First-principles data

Crystal	Space group	Case	Method	Result
Ga(NH3)F3	Aem2	free carriers (electrons)	HSE06+SOC	absolute Seebeck coefficient S(T = 600 K) at doping level N = 1e+18 cm⁻³ -502 μV/K; absolute Seebeck coefficient S(T = 600 K) at doping level N = 1e+19 cm⁻³ -306 μV/K; absolute Seebeck coefficient S(T = 600 K) at doping level N = 1e+20 cm⁻³ -130 μV/K
BaNiNpO6	C2	temp. 300 K	r2SCAN+U	phonon thermal conductivity along the a axis 3.1 W/mK; κL along b 3.1 W/mK; κ_lat (c axis) 2.5 W/mK
InAlP2	P-4m2	electrons	HSE06+SOC	peak relaxation-time-normalized power factor at 300 K with S at least 100 μV K⁻¹ in absolute value 8.3 ×10¹⁰ W/(m K² s); peak relaxation-time-normalized power factor at 600 K with S at least 100 μV K⁻¹ in absolute value 39 ×10¹⁰ W/(m K² s)
Sr2NbO3N	Cmcm	holes	HSE06+SOC	absolute Seebeck coefficient S(T = 300 K) at doping level N = 1e+18 cm⁻³ 525 μV/K; absolute Seebeck coefficient S(T = 300 K) at doping level N = 1e+19 cm⁻³ 327 μV/K; absolute Seebeck coefficient S(T = 300 K) at doping level N = 1e+20 cm⁻³ 133 μV/K; absolute Seebeck coefficient S(T = 300 K) at doping level N = 1e+21 cm⁻³ 20 μV/K
LaYO2(CN2)	P3m1	-	DFT (r2SCAN)	high-frequency dielectric constant 3.90; ionic contribution to the dielectric constant 8.48; optical index n 1.98; birefringence 0.289; sub-gap reflectivity R 0.107; high-frequency polarizability α∞ 12.6 Å³ per formula unit
VRe2O9	Cmc2_1	-	r2SCAN+U+rVV10 and HSE06	highest polar longitudinal optical phonon frequency 1084 cm-1